| Compound | Space group | System | Theory | Remark | Surface energy [J/m²] |
|---|---|---|---|---|---|
| tetragonal Au$_2$Sn | I4/mmm | (101) face, 17.0 Å film | PBEsol | - | 0.78 |
| tetragonal Ti$_3$MoNi$_2$ | P4/mmm | (110) face, 4.4 Å film | PET-OMat-S (machine-learned potential) | - | 1.89 |
| BaCoTe₂O₈ (100) surface | C2/m | 12.7 Å thick film | HISS | doubtful: it includes the strain energy of another functional's geometry | 0.96 |
| orthorhombic ordered ZnSe$_{0.4}$Te$_{0.6}$ | Imm2 | (100) face, 6.3 Å film | r2SCAN | - | 0.36 |
| monoclinic AgAuCuSn | P2$_1$/m | (100) face, 10.2 Å film | MS0 | doubtful: it includes the strain energy of another functional's geometry | 0.67 |
| monoclinic RhCo$_4$Pt$_3$ | C2/m | (010) face, 4.0 Å film | r2SCAN | - | 2.21 |
| tetragonal Zr$_8$Sn | I4/mmm | (110) face, 20.4 Å film | HISS | doubtful: it includes the strain energy of another functional's geometry | 1.87 |
| L12-ordered Au$_3$Cu | - | (311) face, 7.2 Å film | EAM (force field) | - | 1.51 |
| rhombohedral K$_4$BeP$_2$ | R$\bar{3}$m | (11$\bar{2}$0) face, 8.3 Å film | PET-MAD-S 1.6 (machine-learned potential) | - | 0.39 |
| hexagonal ordered ZnW$_{0.5}$Mo$_{0.5}$N$_2$ | P$\bar{6}$m2 | (11$\bar{2}$0) face, 7.2 Å film | PBEsol | - | 2.68 |
| tetragonal Ba$_2$CuGe$_2$O$_7$ | P$\bar{4}$2$_1$m | (100) face, 12.7 Å film | MACE-MPA-0 (machine-learned potential) | - | 1.27 |
| PbN₃Br (010) surface | Pnma | 4.2 Å thick film | HSE06 | - | 0.07 |
| monoclinic Li$_3$OsO$_4$ | C2/m | (010) face, 7.2 Å film | HSE06 | not the ground state; doubtful: it includes the strain energy of another functional's geometry | 0.98 |
| orthorhombic Sc$_6$ZnAl$_5$ | Cmmm | (010) face, 14.2 Å film | SG4 | doubtful: it includes the strain energy of another functional's geometry | 1.51 |
| monoclinic La$_2$NiAu$_2$ | C2/m | (010) face, 8.0 Å film | r²SCAN+rVV10 | doubtful: it includes the strain energy of another functional's geometry | 1.30 |
| rhombohedral LaPdCuGa | R3m | (11$\bar{2}$0) face, 6.5 Å film | HSE06 | doubtful: it includes the strain energy of another functional's geometry | 1.09 |